Simulation summary

intermetallic LaAg₃Al₂ (No. 191) | r2SCAN+D3(BJ) | density of electronic states g(E) within roughly 0.4 eV on either side of the Fermi level 0.526 states/eV per atom
intermetallic Ni₇Al₃ (No. 12), neutral missing Al atom (next to 2 Al and 10 Ni), 30-atom cell | DFT-HSE06 | density of electronic states g(E) within roughly 0.4 eV on either side of the Fermi level 0.510 states/eV per atom
Pd₃S₄ (palladium sulfide) (No. 227) | rMS-RPBEl | density of electronic states g(E) within roughly 0.4 eV on either side of the Fermi level 0.407 states/eV per atom
intermetallic Mg₃RhCu₂ (No. 164) | r2SCAN+D3(BJ)-ATM | density of electronic states g(E) within roughly 0.4 eV on either side of the Fermi level 0.393 states/eV per atom